First-principles data

Crystal & Space group & Case & Method & low-frequency dielectric constant \\
\hline
CdP2 & Pna21 & -1% uniaxial strain along [010] & r2SCAN & 10.6 \\
NaPCO & R-3, No. 148 & - & PBEsol & 6.3 \\